Computed values

crystal & symmetry & functional & result & experiment \\
\hline
HfZr3S8 & P-4m2 & r2SCAN & ρ 4.744 g cm⁻³; nearest-neighbor distance averaged over all atoms 2.535 Å; a-axis length 4.396 Å; unit-cell parameter c 12.84 Å; average of the 2 shortest interatomic distances from the S site 2.535 Å & - \\
CoPd & P4/mmm & PBEsol & ρ 10.77 g cm⁻³; nearest-neighbor distance averaged over all atoms 2.619 Å; a-axis length 2.629 Å; unit-cell parameter c 3.690 Å; average of the 12 shortest interatomic distances from the Co site 2.622 Å & - \\
P1 Ru2 & Fm$\bar{3}$m & PBEsol & ρ 9.362 g cm⁻³; nearest-neighbor distance averaged over all atoms 2.377 Å; a-axis length 5.489 Å; average of the 4 shortest interatomic distances from the Ru site 2.377 Å & P1 Ru2 (Pnma): density = 9.855 g/cm³ (x-ray) \\
Al2 B1 N3 & Immm & PBE & ρ 3.928 g cm⁻³; nearest-neighbor distance averaged over all atoms 1.874 Å; a-axis length 2.722 Å; unit-cell edge length b 4.037 Å; unit-cell parameter c 8.217 Å; average of the 6 shortest interatomic distances from the B site 1.899 Å & - \\
GaAlS3 & C2/m & PBE & ρ 3.276 g cm⁻³; nearest-neighbor distance averaged over all atoms 2.330 Å; a-axis length 15.53 Å; unit-cell edge length b 3.658 Å; unit-cell parameter c 7.060 Å; angle between the a and c axes of the conventional cell 102.9 ° & - \\
Ta3Nb4WC4 & P3m1 & PBEsol & ρ 11.71 g cm⁻³; nearest-neighbor distance averaged over all atoms 2.167 Å; a-axis length 3.097 Å; unit-cell parameter c 19.56 Å; average of the 3 shortest interatomic distances from the W site 2.124 Å & - \\
Cu1 Sc1 Te2 & P3m1 & PBE & ρ 5.723 g cm⁻³; nearest-neighbor distance averaged over all atoms 2.670 Å; a-axis length 4.235 Å; unit-cell parameter c 6.796 Å; mean distance between the Te site and its first-shell neighbors 2.727 Å & - \\
Cd2 S1 Se1 & R$\bar{3}$m & r2SCAN & ρ 6.433 g cm⁻³; nearest-neighbor distance averaged over all atoms 2.772 Å; a-axis length 3.943 Å; unit-cell parameter c 19.32 Å; average of the 6 shortest interatomic distances from the Cd site 2.788 Å & - \\
Au8 Mg3 Pd1 & P$\bar{4}$m2 & PBEsol & ρ 13.08 g cm⁻³; nearest-neighbor distance averaged over all atoms 2.770 Å; a-axis length 5.313 Å; unit-cell parameter c 7.895 Å; mean distance between the Au site and its first-shell neighbors 2.827 Å & - \\
Lu1 O4 Ta1 & P$\bar{4}$m2 & PBE & ρ 10.14 g cm⁻³; nearest-neighbor distance averaged over all atoms 2.079 Å; a-axis length 3.570 Å & Lu1 O4 Ta1 (phase not stated): density = 9.75 g/cm³ \\
As1 Ga5 P4 & I$\bar{4}$m2 & PBE & ρ 4.250 g cm⁻³; nearest-neighbor distance averaged over all atoms 2.398 Å; a-axis length 3.927 Å; unit-cell parameter c 27.75 Å; average of the 4 shortest interatomic distances from the Ga site 2.404 Å & - \\
Mg4 S1 Se2 Te1 & Cm & r2SCAN & ρ 3.203 g cm⁻³; nearest-neighbor distance averaged over all atoms 2.541 Å; a-axis length 14.04 Å; unit-cell edge length b 4.244 Å; unit-cell parameter c 7.340 Å; angle between the a and c axes of the conventional cell 100.4 ° & - \\